First-principles data

compound & symmetry & case & functional & remark & net spin moment of the cell [μB] \\
\hline
B20 PtAl & P213 & Mn substituting for Pt, 3.12% Mn & MS1 & doubtful & 3.969 \\